First-principles data

According to G0W0@r2SCAN, Te4O9 [R-3] has a calculated excess of the least direct gap over the band gap by G0W0, before the exciton of 0.16 eV.

At the Boltzmann equation in r2SCAN+rVV10 level, orthorhombic InS shows a share of the lattice thermal conductivity that is tunnelling between modes at 300 K by the Boltzmann equation in r2SCAN of 1.71 %, a ratio of the lattice thermal conductivity in r2SCAN with dispersion forces at 300 K in the best direction to that in the worst of 2.35, a lattice thermal conductivity in r2SCAN with dispersion forces at 300 K in the worst direction of 3.38 W/(m K), a mean width of the phonons, as a share of their frequency, in r2SCAN with dispersion forces at 300 K of 1.9 % and a mean lattice thermal conductivity at 300 K by the Boltzmann equation in r2SCAN of 5.66 W/(m K).

According to r²SCAN, PrNi2B2C [I4/mmm] has a phonon-limited resistivity at 300 K along the best direction in r2SCAN, with any correction for spin-orbit coupling of 14.14 μΩ cm.

According to r²SCAN, Rb2MgSiTe4 [I-42m] has a net moment of 0.00 μB/atom.

According to r2SCAN+rVV10, ScTeS [Cmcm] has a free path beyond which half of the heat is carried at 300 K by the Boltzmann equation in r2SCAN of 30.6 nm and a share of the heat-carrying phonons' scattering that is by four-phonon collisions at 300 K by the Boltzmann equation in r2SCAN of 9.3 %.

According to r²SCAN, a (0 0 1) slab of Rb2Te3O7 [P-1] has a surface energy of 0.18 J/m2.

According to G0W0@r2SCAN, before the exciton, β-Si3N4 [P63/m] has a calculated band gap by G0W0, before the exciton of 6.74 eV.

According to r²SCAN, Sc4Ga4O11 [P1] has a density of 5.25 g/cm³, an energy above competing phases of 174 meV/atom and a cohesive energy of 5.87 eV/atom.

At the r2SCAN+rVV10 with independent particles and HSE06's gap, at long wavelengths level, ordered MgGe0.5Si0.5N2 [Pc] shows a long-wave birefringence by independent particles of 0.020 and a long-wave refractive index by independent particles of 2.03.

At the r²SCAN level, the (211) surface of CaIrIn4 [Pmma] shows a work function of 4.02 eV.

At the r²SCAN level, a (1 1 2) slab of titanium iridium germanide TiIrGe [Pnma] shows a surface energy of 1.67 J/m2.

According to r²SCAN, Ca2Pd6As2P3 [I4/mmm] has a shear modulus of 40 GPa and a Young's modulus of 109 GPa.

At the r²SCAN level, Fe5Zn4 intermetallic [I4/mmm] shows a net moment of 1.44 μB/atom.

According to r2SCAN+rVV10, the rubidium indium telluride Rb2InTe2 [P21/c] has a net moment of 0.00 μB/atom.

According to r2SCAN+U, Li4Al3Cr3Sb2O16 [Cm] has a bulk modulus of 170 GPa.

According to HSE, rock-salt ScN has a calculated least direct gap of 2.00 eV. As measured, it has a smallest direct gap of 2.1 eV (rock-salt).